Calculated properties

monoclinic ZrO2 (P21/c), interstitial O next to interstitial O, charge -2
functional: r²SCAN
remark: such values missed their lab check, which had only other elements
initial-state ΔBE(Zr 3d) w.r.t. perfect crystal (one atom at r = 2.3 Å from defect center, 3rd highest value of 3 site types at this r): -0.49 eV
zirconium 3d initial-state chemical shift in binding energy, referenced to the perfect lattice, for the atom with the 2nd highest value among 3 distinct kinds lying 2.3 Å from the centre of the defect: -0.31 eV
initial-state Zr 3d core-level binding-energy shift relative to the perfect crystal (single atom 2.3 Å from the defect center, highest value among 3 inequivalent sites at that distance): -0.17 eV
initial-state Zr 3d core-level binding energy shift relative to the pristine crystal for an atom 2.9 Å from the defect center: -0.11 eV
initial-state Zr 3d core-level binding energy shift relative to the pristine crystal for an atom 4.6 Å from the defect center: -0.50 eV

monoclinic HfZrO$_{4}$ (#7), Ga incorporated on the Hf sublattice, polar orthorhombic, layer-by-layer Hf/Zr ordering on (001), defect charge -1
functional: r²SCAN
remark: such values missed their lab check, which had only other elements
initial-state Zr 3d core-level binding energy shift relative to the pristine crystal for an atom 3.3 Å from the defect center: -0.21 eV
initial-state contribution to the Zr 3d XPS binding-energy shift from the pristine crystal, averaged over 2 atoms 3.4 Å from the defect centre: -0.17 eV
initial-state contribution to the Zr 3d XPS binding-energy shift from the pristine crystal, averaged over 2 atoms 3.6 Å from the defect centre: -0.22 eV
initial-state Zr 3d core-level binding energy shift relative to the pristine crystal for an atom 4.1 Å from the defect center: -0.32 eV